Task: estimate the PBE0-D3(BJ)/SMD//B3LYP-D4 result for the aqueous cleavage of the Ge-Cl bond of Ge(OH)3-Cl by HF2⁻ (3 further explicit waters, etchant at 1 mol/L, associative path) (remark: this method missed its lab check).
Answer: relative Gibbs energy of the pre-reactive complex (25 °C, separated reactants as zero) 3.5 kJ/mol, Gibbs free energy of the first transition state (Ge-F bond formation and H transfer) relative to the separated reactants at 25 °C 22.3 kJ/mol, Gibbs free energy of the intermediate (adduct) relative to the separated reactants at 25 °C -5.7 kJ/mol, G(TS2) − G(separated reactants) for the Ge–Cl bond-breaking step at 25 °C 2.7 kJ/mol and ΔG of the product complex vs. separated reactants (25 °C) -16.2 kJ/mol

Q: What does HSE06 give for interstitial Ni inside the layer in free-standing monolayer 1T-PtSe2 (remark: a charge is only barely stable)?
A: The charge state with the lowest formation energy at midgap E_F is 0.00 e, the largest stable q (signed) is 1 e and the minimum stable defect charge q_min is -1 e.

Q: What does ωB97X-D3(BJ) give for gaseous SnMe(NH2)⁺ (doublet, cation of: amido(methyl)tin)?
A: The distance between Sn and C is 2.178 Å, the distance between Sn and N is 1.945 Å and the θ_C-Sn-N is 113 deg.

Q: What does B2GP-PLYP-D3(BJ)//ωB97X-D3(BJ) give for V–NH2 bond cleavage in gas-phase V(NH2) (remark: not checked against measurements; a ground state's spin is unsure)?
A: The dissociation energy at 0 K is 3.24 eV.

Q: What does PBE0-D3(BJ)//ωB97X-D3(BJ) give for gaseous BrO2 (name: bromine dioxide) (remark: not checked against measurements)?
A: The vertical IP is 10.56 eV, the adiabatic ionization energy is 10.55 eV, the electron affinity at the fixed neutral geometry is 2.07 eV, the adiabatic electron affinity (AEA) is 2.34 eV and the vertical detachment energy of the anion is 2.49 eV.

Q: What does HSE06 give for a vacancy of Sn in rutile SnO2 (P42/mnm) (charge -2, spin 1, about Ci symmetry, nucleus: Sn with 6 O at 1.96 to 2.10 Å, 3.83 Å from the atom with the most spin, mean of 2 alike) (remark: this charge is never the stable one; the isotropic part lacks core polarization)?
A: The principal ¹¹⁹Sn hyperfine coupling constant of smallest magnitude is 7.06 MHz, the intermediate-magnitude principal value of the ¹¹⁹Sn hyperfine tensor is 7.66 MHz and the A(¹¹⁹Sn) principal value (largest in magnitude) is 7.93 MHz.

Q: What does transition-state theory on r²SCAN+rVV10 give for the reaction [C5H7O2]* + HfCl4 → Cl* + [C5H7O2]HfCl3* at a full inhibitor layer of acetylacetone (enol) (bound by Hacac + OH* → C5H7O2* + H2O; 3.6 per nm²), less one molecule per cell, on amorphous Al2O3 film surface with an areal OH density of 7.2/nm² (1.11 nm² supercell, gas pressure 10 Pa) (remark: not checked against measurements; a lower path may exist; from a constrained structure, not a true saddle; one patch of a glass that a learned potential made; the slab has a lower form; the top lies beyond the product, and no barrier on the way was located; the top may be a constrained point on the way into the layer; with estimated vibrations)?
A: The log10 A (s⁻¹), reaction from the adsorbed state, 250 °C is 13.1.

Task: estimate the HSE06 on r²SCAN geometries result for the 30° Shockley partial dislocation in BAs (F-43m, cubic) (Burgers vector 1/6⟨112⟩, line along ⟨110⟩, glide plane (111), core structure: glide set, with its core atoms paired along the line, dipole array with cores 16 Å apart) (remark: this method missed its lab check).
Answer: energy of the highest occupied state above the bulk valence band maximum, taken over both cores, for a bulk band gap of 1.84 eV 0.12 eV and energy of the lowest empty state with respect to the top of the bulk valence band, taken over both cores, at a bulk energy gap of 1.84 eV 1.16 eV

Q: What does r²SCAN molecular dynamics give for one impact of a neutral 25 eV H atom on clean monoclinic HfO2(-111) surface (incident at 90° to the surface plane, undeflected path 0.80 Å from O and 1.59 Å from Hf, respectively 1.2 and 1.2 Å beneath the highest host atom, depth positive below that atom, target temperature 0 K) (remark: one trajectory, not a mean)?
A: The change in potential energy ΔU at t = 5.7 fs is 2.36 eV, the change in potential energy ΔU at t = 6.7 fs is 0.87 eV, the change in potential energy ΔU at t = 13.3 fs is 1.16 eV, the change in potential energy ΔU at t = 16 fs is 8.74 eV, the change in potential energy ΔU at t = 19.3 fs is 0.84 eV and the change in potential energy ΔU at t = 25 fs is 2.31 eV.

Q: What does CCSD(T)//ωB97X-D3(BJ) give for gaseous PO(OMe) (name: methoxooxophosphorus) (remark: not checked against measurements)?
A: The vertical IP is 10.89 eV, the adiabatic ionization energy is 10.51 eV, the adiabatic electron affinity (AEA) is 0.22 eV and the vertical detachment energy of the anion is 0.65 eV.

Task: estimate the harmonic transition-state theory on RPBE//rev-vdW-DF2 result for C2H5* + O* → C2H4* + OH* on Rh(111).
Answer: log10 of the site-normalized forward rate constant in s⁻¹ at unit coverages, 200 °C 0.5, log10 of the site-normalized forward rate constant in s⁻¹ at unit coverages, 300 °C 2.6, log10 of the site-normalized forward rate constant in s⁻¹ at unit coverages, 400 °C 4.0 and log10(k_rev/s⁻¹) at 300 °C, per site at unit coverages 3.3

Task: estimate the CCSD(T)//ωB97X-D3(BJ) result for gaseous BFBr (name: bromofluoroboron) (remark: not checked against measurements).
Answer: vertical IP 9.17 eV, electron affinity at the fixed neutral geometry 0.93 eV, adiabatic electron affinity (AEA) 1.72 eV and vertical detachment energy of the anion 3.10 eV